Computed values

When a two-dimensional (2D) nanosheet of YbGePI (R3m) (3-layer) is calculated with rev-vdW-DF2, the cleavage energy is 0.49 J/m². When a two-dimensional (2D) nanosheet of ZrSn2PtSe8 (P2/m) (1L nanosheet) is calculated with PBE+D3(BJ), the cleavage energy is 0.38 J/m². We ran PBE+D3(BJ) on a two-dimensional (2D) nanosheet of ordered Hf0.5Zr0.5S2 (C2/m) (1L nanosheet) and found that its cleavage energy is 0.40 J/m². When a two-dimensional (2D) nanosheet of ScSbSTe2 (R3m) (1L nanosheet) is calculated with PBE+D3(BJ), the cleavage energy is 0.65 J/m². We ran MACE-MPA-0+D3(BJ) (machine-learned potential) on a two-dimensional (2D) nanosheet of BiAlS3 (P3m1) (3-layer) and found that its cleavage energy is 0.30 J/m². We ran DFT (LDA) on a two-dimensional (2D) nanosheet of Ge2Si (I4/mmm) (2-layer) and found that its cleavage energy is 0.88 J/m². When a two-dimensional (2D) nanosheet of Mo4S5SeTe2 (Cm) (2-layer) is calculated with r2SCAN+D3(BJ), the cleavage energy is 0.47 J/m². When a two-dimensional (2D) nanosheet of MoReS2Se2 (Cm) (1L nanosheet) is calculated with PBE+D3(BJ), the cleavage energy is 0.62 J/m². We ran r2SCAN+D3(BJ) on a two-dimensional (2D) nanosheet of In2Ga2SSe3 (Cm) (2-layer) and found that its cleavage energy is 0.27 J/m². We ran PET-OMAD-S+D3(BJ) (machine-learned potential) on a two-dimensional (2D) nanosheet of BiSc3SeTe5 (Cm) (2-layer) and found that its cleavage energy is 0.79 J/m². We ran r2SCAN+D3(BJ)-ATM on a two-dimensional (2D) nanosheet of 3R-molybdenum disulfide (1L nanosheet) and found that its cleavage energy is 0.31 J/m². When a two-dimensional (2D) nanosheet of WSSe (Imm2) (2-layer) is calculated with PBE+D3(BJ), the cleavage energy is 0.58 J/m². When a sheet of Bi4Se3Te3 (P2/m) (1 layer) is calculated with PBE+D3(BJ), the cleavage energy is 0.42 J/m². We ran rev-vdW-DF2 on a two-dimensional (2D) nanosheet of aluminum chloride (AlCl3) (C2/m) (2-layer) and found that its cleavage energy is 0.21 J/m². When a sheet of ZrV2O6H2 (P-3m1) (2 layers) is calculated with MACE-MPA-0+D3(BJ) (machine-learned potential), the cleavage energy is 0.08 J/m². When a two-dimensional (2D) nanosheet of lithium hydroxide (LiOH) (P4/nmm) (2-layer) is calculated with SevenNet-l3i5+D3(BJ) (machine-learned potential), the cleavage energy is 0.46 J/m².